{"compound": "m-HfO2", "system": "Y-H pair (Y_Hf–H_i), charge +1, spin 1/2, about C1 symmetry, nucleus: O with 3 Hf at 2.05 to 2.14 Å, 2.68 Å from the atom with the most spin", "method": "HSE06", "¹⁷O isotropic hyperfine coupling constant [MHz]": -2.01, "¹⁷O dipolar hyperfine coupling T (A∥ = a_iso + 2T) [MHz]": -4.03, "quadrupolar coupling constant χ of oxygen-17 [MHz]": -0.56, "ηQ": 0.53, "∫(ρ↑ − ρ↓) dV over the atom's Voronoi cell [electrons]": 0.021, "p-projected spin magnetization within the atom's PAW sphere [electrons]": 0.020}
{"compound": "gaseous MoCpMe(CO)", "system": "name: carbonyl(cyclopentadienyl)(methyl)molybdenum", "method": "G0W0@ωB97X-D3(BJ)//ωB97X-D3(BJ)", "remark": "not checked against measurements; a ground state's spin is unsure", "BE of occupied level 13 (levels counted from the highest, degeneracies grouped) [eV]": 14.3, "BE of occupied level 14 (levels counted from the highest, degeneracies grouped) [eV]": 14.6, "BE of occupied level 15 (levels counted from the highest, degeneracies grouped) [eV]": 14.7, "BE of occupied level 16 (levels counted from the highest, degeneracies grouped) [eV]": 14.9, "BE of occupied level 17 (levels counted from the highest, degeneracies grouped) [eV]": 18.0, "BE of occupied level 18 (levels counted from the highest, degeneracies grouped) [eV]": 18.0}
{"compound": "monoclinic (P21/c) HfO2 with Ho on 18.8% of the cation sites and compensating vacancies on 4.69% of the O sites", "system": "stress-free, one quasi-random Hf26Ho6O61 cell", "method": "r2SCAN+rVV10", "mean static dielectric constant at fixed strain": 16.6, "smallest principal component of the clamped static dielectric tensor": 14.8, "ε2^S (static, ε1^S ≤ ε2^S ≤ ε3^S, principal values)": 17.1, "highest principal component of the static clamped-strain permittivity": 18.0}
{"compound": "amorphous TiO2 with one added Ge atom", "system": "EF at midgap", "method": "HSE06 on r2SCAN geometries", "remark": "not checked against measurements; a learned potential made the glass", "charge state with the lowest formation energy [e]": 4}
{"compound": "[VO(HPO4)(H2O)4] in water", "system": "octahedral, doublet, ligand bound by 1 phosphoryl O, protonated at phosphoryl O; ligand, in any protonation state: phosphate", "method": "ωB97M-V/SMD//B3LYP-D4 with 12 explicit outer waters", "total intrinsic atomic orbital (IAO) charge on the outer waters [e]": 0.20}
{"compound": "β-Si3N4(0001) surface terminated with 6.0 NH2 and 6.0 NH per nm²", "system": "band of the bend of NH bonded to two Si (one mode per cell) at the reacting site before the step N-HfCl3* + N2H4 → N-HfCl2(NHNH2)* + HCl (earlier: HfCl4 binds at N-H and loses Cl as HCl), cell area 1.5 nm²", "method": "r2SCAN+rVV10", "remark": "not checked against measurements", "IR intensity per cell with the field normal to the surface [km/mol]": 5.9}
{"compound": "4H-SiC", "space_group": "P63mc", "system": "F on C's site next to vanadium (V, which isn't a vacancy) on Si's site, 4H polytype, charge 0, spin 1, on the hexagonal site of Si and the quasi-cubic site of C, about Cs symmetry, nucleus: Si with 4 C at 1.85 to 1.91 Å, 3.07 Å from the atom with the most spin, mean of 2 alike", "method": "r2SCAN on HSE06 geometries", "remark": "the isotropic part lacks core polarization", "isotropic HFCC of ²⁹Si [MHz]": -13.3, "axial component b of the ²⁹Si hyperfine tensor (A∥ = a + 2b) [MHz]": -0.84}
{"compound": "H_i in amorphous SnO2", "system": "N = 156 atoms, sample 6", "method": "HSE06 (relaxed in HSE06)", "remark": "a learned potential made the glass; the activation energy is too high, to judge by measurements on In-Ga-Zn oxides", "percolation threshold energy for long-range hopping above the most stable site, charge state +1 [eV]": 1.39}
{"compound": "H⁺ release from aqueous [Ba(C3H3O4)(H2O)8]⁺ to form dissolved [Ba(C3H2O4)(H2O)8]", "system": "ligand, in any protonation state: malonate", "method": "ωB97M-V/C-PCM//B3LYP-D4 with no outer waters and a literature proton hydration energy", "remark": "the same calculation in ωB97M-V/SMD missed its lab check", "dissociation constant (pKa, 25 °C)": 6.7}
{"compound": "(10-10) surface of AlN with one NH2 group bonded to each outermost aluminum and one hydrogen atom to each outermost nitrogen", "system": "band of the N-H stretch of weakly hydrogen-bonded NH bonded to Al and Hf (one mode per cell) at the reacting site after the step N-H* + Hf(NMe2)4 → N-Hf(NMe2)3* + HNMe2, cell area 0.9 nm²", "method": "r2SCAN+rVV10", "remark": "noisy force constants; the product may have lower forms", "harmonic frequency [cm^-1]": 3401, "harmonic freq. (deuterated, H → D) [cm^-1]": 2481}
{"compound": "diffusion of the interstitial H along the (112)[1-10] symmetric tilt grain boundary in θ-CuAl2", "method": "PBEsol", "remark": "not checked against measurements", "migration energy along [1-10] [eV]": 0.59, "migration energy along [11-1] [eV]": 0.52, "excess migration barrier over bulk for the easiest direction [eV]": 0.52, "migration barrier in the easiest direction minus the bulk's, plus the segregation energy [eV]": 0.43}
{"compound": "amorphous In-Ga-Zn oxide (In:Ga:Zn = 1:2:1)", "system": "O atom (bonded to 3 Ga; 3.13 Å from the defect) at an O vacancy (charge 0; the missing O was bonded to 1 In, 1 Ga and 1 Zn; nearest metals In at 1.3 Å, Ga at 1.7 Å, Zn at 3.2 Å, In at 3.4 Å and Zn at 3.5 Å)", "method": "r2SCAN", "remark": "such values missed their lab check; a learned potential made the glass; includes a lasting rearrangement of the glass", "¹⁷O QCC (C_Q) [MHz]": 5.45, "asymmetry parameter η of the electric field gradient tensor": 0.44}